DFT results

| Formula | Space group | Case | Theory | Defect formation enthalpy ΔHf [eV] |
|---|---|---|---|---|
| Y3AgIn5 | P31m | neutral H interstitial, 27-atom cell, from the pure elements | r2SCAN+SOC | 0.00 |
| Sc10Sn3Sb3 | P-62m | neutral point defect Sc_Sn, 32-atom supercell, elemental reference states | GGA-PBEsol | 3.17 |
| PbSnSTe | P-1 | neutral point defect H_i, 32-atom supercell, elemental reference states | PET-OMAD-S (machine-learned potential) | 0.77 |
| Hf3Zr3TiN8 | R-3m | neutral point defect Ti_Hf, 30-atom supercell, elemental reference states | GGA-PBEsol | 0.49 |